HISS + one-dimensional multiphonon theory with HSE06 coupling gives a Sr-for-Hf substitution in monoclinic hafnium(IV) oxide [P21/c, monoclinic] (total magnetic moment 0 μB for q = 0 and 1 μB for q = -1, metastable configuration at q = 0) (remark: one charge is never the lowest (negative U); the host also self-traps holes; other routes probably dominate; such values missed their lab check badly, and real capture can be far faster) a direct multiphonon-emission cross section for valence-band hole capture at room temperature, q = -1 of 1.2e-18 cm².